crystal; space group; functional; result
ordered Nb5Mo0.5W0.5Sn2; I-42m; PET-OMAD-S (machine-learned potential); "G_Hill 61.56 GPa; E_Hill 164.4 GPa; largest normal-mode wavenumber at the simulation cell's Brillouin-zone center 224.8 cm-1; ΔH_mix relative to Nb5MoSn2 (P-4m2) and Nb5WSn2 (P-4m2) -0.026 meV per atom; Hill-averaged Poisson ratio 0.335; polycrystalline longitudinal elastic wave velocity v_l 5.038 km s⁻¹"
Fe2CuCo2Pt4; C2/m; MACE-MPA-0 (machine-learned potential); "G_Hill 74.57 GPa; E_Hill 198.8 GPa; largest normal-mode wavenumber at the simulation cell's Brillouin-zone center 205.5 cm-1; ΔH_mix relative to Fe3Co2Pt4 (C2/m) and Cu3Co2Pt4 (C2/m) 12.98 meV per atom; Hill-averaged Poisson ratio 0.333; polycrystalline longitudinal elastic wave velocity v_l 4.530 km s⁻¹"
Rb2LiCoCl6; P-3m1; PET-OMat-S (machine-learned potential); "G_Hill 4.08 GPa; E_Hill 10.79 GPa; second-order elastic constant C11 24.98 GPa; second-order elastic constant C12 7.42 GPa; second-order elastic constant C13 0.44 GPa; second-order elastic constant C33 25.33 GPa"
MgCoGa2; P21/c; SevenNet-l3i5 (machine-learned potential); "G_Hill 27.86 GPa; E_Hill 75.91 GPa; Hill-averaged Poisson ratio 0.362; polycrystalline longitudinal elastic wave velocity v_l 4.632 km s⁻¹; v_t (polycrystal) 2.152 km s⁻¹; elastic Debye temperature θ_D 290.2 K"
Sr2BiSbO4BrCl; Pm; MACE-MPA-0 (machine-learned potential); "G_Hill 16.79 GPa; E_Hill 43.45 GPa; largest normal-mode wavenumber at the simulation cell's Brillouin-zone center 592.5 cm-1; ΔH_mix relative to Sr2Sb2O4BrCl (Pm) and Sr2Bi2O4BrCl (Pm) -2.138 meV per atom; Hill-averaged Poisson ratio 0.294; polycrystalline longitudinal elastic wave velocity v_l 3.390 km s⁻¹"
BaMgSe2O8; R-3; PBEsol; "G_Hill 30.06 GPa; E_Hill 75.14 GPa; second-order elastic constant C11 106.6 GPa; second-order elastic constant C12 33.03 GPa; second-order elastic constant C13 32.78 GPa; second-order elastic constant C33 58.73 GPa"
Y2Pd2Cu3; C2/m; PET-MAD-S 1.6 (machine-learned potential); "G_Hill 31.64 GPa; E_Hill 85.38 GPa; Hill-averaged Poisson ratio 0.349; polycrystalline longitudinal elastic wave velocity v_l 4.167 km s⁻¹; v_t (polycrystal) 2.006 km s⁻¹; elastic Debye temperature θ_D 258.4 K"
SbAs3Se6; Pmc21; PET-OMat-S+D3(BJ) (machine-learned potential); "G_Hill 9.98 GPa; E_Hill 26.68 GPa; largest normal-mode wavenumber at the simulation cell's Brillouin-zone center 252.5 cm-1; ΔH_mix relative to Sb2Se3 (Pnma) and As2Se3 (Pnma) 7.383 meV per atom; Hill-averaged Poisson ratio 0.337"
ordered Hf0.5Zr1.5Se3; R3; PET-MAD-S 1.6 (machine-learned potential); "G_Hill 42.91 GPa; E_Hill 106.1 GPa; largest normal-mode wavenumber at the simulation cell's Brillouin-zone center 244.9 cm-1; ΔH_mix relative to Hf2Se3 (R-3) and Zr2Se3 (R-3) -2.628 meV per atom; Hill-averaged Poisson ratio 0.237; polycrystalline longitudinal elastic wave velocity v_l 4.385 km s⁻¹"
KNi2Sb2P2; Immm; MACE-MPA-0 (machine-learned potential); "G_Hill 15.39 GPa; E_Hill 41.40 GPa; Hill-averaged Poisson ratio 0.345; polycrystalline longitudinal elastic wave velocity v_l 3.688 km s⁻¹; v_t (polycrystal) 1.796 km s⁻¹; elastic Debye temperature θ_D 211.3 K"
ZrNiCu4; F-43m; PET-OMat-S (machine-learned potential); "G_Hill 50.79 GPa; E_Hill 135.9 GPa; second-order elastic constant C11 208.1 GPa; second-order elastic constant C12 106.3 GPa; second-order elastic constant C44 50.73 GPa; Hill-averaged Poisson ratio 0.338"
Mn4FeAl5; P4/mmm; MACE-MPA-0 (machine-learned potential); "G_Hill 73.40 GPa; E_Hill 186.7 GPa; second-order elastic constant C11 230.6 GPa; second-order elastic constant C12 72.44 GPa; second-order elastic constant C13 118.1 GPa; second-order elastic constant C33 154.1 GPa"